chalcopyrite copper indium sulfide, -1% biaxial strain in the (100) plane by GGA-PBEsol → wavenumber of the lowest-lying optical phonon at the Brillouin zone centre (negative if imaginary) 70.76 cm-1
LiNbO3-type magnesium metatitanate in R3c, +1% uniaxial strain along [11-20] by r²SCAN → wavenumber of the lowest-lying optical phonon at the Brillouin zone centre (negative if imaginary) 247.2 cm-1, one-third of the trace of the high-frequency dielectric tensor 4.694, polarization-averaged long-wavelength refractive index 2.167 [observed: unstrained MgTiO3 (geikielite (hexagonal), R-3): refractive index 2.19 (mean index)]
Zr4GaSi in I422 by HSE → wavenumber of the lowest-lying optical phonon at the Brillouin zone centre (negative if imaginary) 110.5 cm-1
AlFe₂Si₂ in P3̄m1 by HSE → wavenumber of the lowest-lying optical phonon at the Brillouin zone centre (negative if imaginary) 138.5 cm-1
AlZnRh₂ in Fm3̄m, +2% uniaxial strain along [001] by SOGGA11 → wavenumber of the lowest-lying optical phonon at the Brillouin zone centre (negative if imaginary) 166.2 cm-1
CuBC4N4 in P-43m by GGA-PBEsol → wavenumber of the lowest-lying optical phonon at the Brillouin zone centre (negative if imaginary) 87.84 cm-1
anti-NiAs-type niobium mononitride, +1.6% uniaxial strain along [0001], other dimensions held by HSE12 → wavenumber of the lowest-lying optical phonon at the Brillouin zone centre (negative if imaginary) 174.2 cm-1
RhBr₃ (rhodium tribromide) in C2/m, at 4 GPa by DFT-LDA → wavenumber of the lowest-lying optical phonon at the Brillouin zone centre (negative if imaginary) 76.40 cm-1
Ni₇Mn in Fm3̄m, -2.25% biaxial strain in the (001) plane by GGA-PBEsol → wavenumber of the lowest-lying optical phonon at the Brillouin zone centre (negative if imaginary) 135.3 cm-1
Sn₅S₄Te in R3̄m by PET-OMat-S (machine-learned potential) → wavenumber of the lowest-lying optical phonon at the Brillouin zone centre (negative if imaginary) -52.87 cm-1
AlW₂ in I4/mmm by r²SCAN → wavenumber of the lowest-lying optical phonon at the Brillouin zone centre (negative if imaginary) 146.8 cm-1
WYO₄ in Cmmm by GGA-PBEsol → wavenumber of the lowest-lying optical phonon at the Brillouin zone centre (negative if imaginary) 31.61 cm-1